First-principles data

compound & case & method & remark & result \\
\hline
the reaction PH* → H* + P* on Mo/Si-terminated tetragonal MoSi2(110) & - & RPBE//rev-vdW-DF2 & not checked against measurements & reaction energy with each species adsorbed separately -0.69 eV \\
bond scission in adsorbed SiCl$_{2}$F yielding SiCl$_{2}$* + F* on the Si/Ti-terminated (131) plane of the C54 polymorph of TiSi$_{2}$ (Miller indices for a < b < c) & - & optB88-vdW//rev-vdW-DF2 & not checked against measurements & reaction energy with each species adsorbed separately -0.77 eV \\
Co(CO)$_{2}$* → Co(CO)* + CO* on the (110) face of CoAl, Al/Co-terminated, with 6.6 Al(CH$_{3}$) nm⁻² preadsorbed & 0.91 nm² surface supercell & optB88-vdW//rev-vdW-DF2 & this method puts whole depositions too far uphill; the layer rearranges into a higher form than its reference, and a lower one may exist; an adsorbed state may be short-lived & reaction energy with each species adsorbed separately -0.82 eV \\
decomposition of SiH$_{2}$I$_{2}$* to SiHI$_{2}$* + H* over Co/Si-terminated CoSi(100) in the presence of coadsorbed CO (3.4 nm⁻²) & 1.17 nm² surface supercell & r2SCAN+rVV10//rev-vdW-DF2 & not checked against measurements; an adsorbed state may be short-lived; the slab's lower magnetic state isn't used & reaction energy with each species adsorbed separately -0.02 eV \\
a-GeSe & reaction Ge-Ge + H2O → Ge-OH + H-Ge of one molecule with one Ge-Ge bond, at a 2.5 Å bond chosen as representative, where the Ge under attack is bound to 2 Se and 2 Ge and the departing Ge to 2 Se and 2 Ge, the latter's back bonds at 92°, 99° and 144° to the bond & r2SCAN on r2SCAN+rVV10 geometries & the same calculation in r2SCAN+rVV10 missed its lab check on reaction energies; a learned potential made the glass & Δ$_{r}$E relative to the infinitely separated molecule and glass, negative if exoergic 0.87 eV \\
loss of a C atom from CH$_{2}$C* to the Ir(100) surface, leaving CH$_{2}$* + C* & - & r2SCAN+rVV10//rev-vdW-DF2 & not checked against measurements & reaction energy with each species adsorbed separately -0.19 eV \\
Ge(111) surface with all other surface sites capped by H & reaction I* + H* → HI(g) (recombinative desorption) at two neighbouring top atoms (Ge-I and Sn-H), surface cell area 1.25 nm² & rev-vdW-DF2//r2SCAN+rVV10 & not checked against measurements & net reaction energy to the desorbed, separated products 1.84 eV \\
surface reaction CH$_{3}$CHCH_ads → CH$_{2}$CHCH_ads + H_ads on single-crystal Rh(100) & - & r2SCAN+rVV10//rev-vdW-DF2 & not checked against measurements & reaction energy with each species adsorbed separately -0.48 eV \\